DFT results

Cd1 Hg1 S1 Se1 in P3m1, (11-20) slab, slab thickness = 6.3 Å
functional: DFT (LDA)
ionization energy: 5.93 eV

Cu2Sb-type MnAlGe in P4/nmm, (100) surface, 5.8 Å film
functional: DFT-PBE
net moment: 0.74 μB/atom

NiO in R-3m, Au substituting for Ni, 1 in 14
functional: DFT-PBEsol
net spin moment of the cell: 1.002 μB
largest spin moment on one atom: 1.272 μB

alpha-MnTe in P63/mmc
functional: DFT-PBEsol
remark: not the ground state
net moment: 2.05 μB/atom